r2SCAN predicts that Be2ScCN (P3m1) has a net magnetization of 0.00 μB/atom.
r2SCAN predicts that LiNa4SbO5 (C2/m) has a net magnetization of 0.00 μB/atom.
r2SCAN+U, with Eu²⁺ and U = 5 eV gives YEuIF4 (P4/nmm) a lowest-lying empty 4f level position calculated with r2SCAN + Hubbard U of 11.3 eV and a top of the occupied 4f states (r2SCAN+U) of 0.7 eV.
constrained RPA (on r2SCAN's bands without spin) predicts that V2MgO5 (Cmcm) (bands: r2scan) has an on-site Coulomb repulsion U in the frontier d bands from constrained RPA of 3.4 eV, a U/W for the frontier d manifold in the constrained random-phase approximation of 3.23 and a ratio of the intersite electron-transfer energy cost to the hopping-induced orbital broadening of 3.51.
r2SCAN predicts that IrOsLaB2 (Fdd2) has a ΔHf of -0.72 eV atom⁻¹.
r2SCAN+rVV10 gives ClO2F (P1) a ΔHf of -0.30 eV atom⁻¹.
r2SCAN+U+rVV10 predicts that V3SeCl7 (P3m1) has a site magnetic moment (max.) of 1.78 μB, a magnetization of 0.00 T and a magnetic energy difference ΔE = E_other − EFM (lowest-energy other order) of -1 meV per magnetic atom.
r2SCAN gives ScCuSrTe3 (Cmcm) a cell volume per atom of 28.1 A^3/atom.